1. WSSe, 2D sheet: DFT-LDA average in-plane Young's modulus of the sheet 142.3 N/m
2. ordered Sn0.5Ge0.5Te, 2D sheet: GGA-PBEsol average in-plane Young's modulus of the sheet 41.06 N/m
3. Ti4N4Cl3Br, sheet: r2SCAN+rVV10 average in-plane Young's modulus of the sheet 162.9 N/m
4. LiO4I, sheet: GGA-PBEsol average in-plane Young's modulus of the sheet 14.63 N/m
5. Hf3SnS8, 2D sheet: GGA-PBE average in-plane Young's modulus of the sheet 64.85 N/m
6. tungsten(IV) sulfide, 2D sheet: r2SCAN meta-GGA average in-plane Young's modulus of the sheet 148.2 N/m
7. elemental phosphorus, 2D sheet: r2SCAN meta-GGA average in-plane Young's modulus of the sheet 61.85 N/m, ω_max(Γ) of the simulation cell 477.8 1/cm
8. HfS2, sheet: GGA-PBEsol average in-plane Young's modulus of the sheet 80.86 N/m
9. bismuth sulphide, 2D sheet: PBE+D4 average in-plane Young's modulus of the sheet 69.30 N/m
10. AlBN2, sheet: PET-OMat-S (machine-learned potential) average in-plane Young's modulus of the sheet 145.1 N/m
11. indium(II) selenide, 2D sheet: PET-OMAD-S (machine-learned potential) average in-plane Young's modulus of the sheet 45.07 N/m
12. molybdenum(IV) telluride, 2D sheet: GGA-PBE average in-plane Young's modulus of the sheet 78.79 N/m